Calculations on one impact of a neutral 15 eV Ar atom on free sheet of graphene (incident along the normal, aimed at a point 0.1 Å from the middle of the widest gap between the top atoms, on a line that passes 1.32 Å from C at the top and 1.36 Å from C at the top, slab at 0 K) with r2SCAN molecular dynamics (remark: not checked against measurements; one trajectory, not a mean) yield a number of ruptured substrate bonds in the final configuration of 0.00.

Calculations on one impact of a neutral 50 eV Ar atom on clean TiN(100) surface (impact along the surface normal, aimed at 0.1 Å from the centre of the broadest gap between the top-lying atoms, b = 1.40 Å and b = 1.58 Å relative to two top N atoms, slab at 0 K) with r2SCAN molecular dynamics (remark: not checked against measurements; one trajectory, not a mean) yield a number of ruptured substrate bonds in the final configuration of 0.00.

With r2SCAN molecular dynamics, we obtain for one impact of a neutral 25 eV Xe atom on clean Cu(111) (at normal incidence, lateral offsets 0.71 Å and 1.90 Å from two Cu atoms at the top, surface at 0 K) (remark: not checked against measurements; a longer run might end differently; one trajectory, not a mean) a number of ruptured substrate bonds in the final configuration of 0.00.

With r2SCAN molecular dynamics, we obtain for one impact of a neutral 15 eV Ar atom on Cl-covered GaN(0001), θ = 0.75 per top Ga atom (polar angle 0°, aim 0.1 Å from highest Ga, trajectory clearing an Cl at 1.8 Å above the top by 1.78 Å and an Cl at 1.8 Å above the top by 1.85 Å, T_slab = 0 K) (remark: not checked against measurements; one trajectory, not a mean) a number of the slab's bonds left broken between the atoms that remain, after relaxing of 6 and a number of bonds created between the surviving slab atoms after relaxation of 3.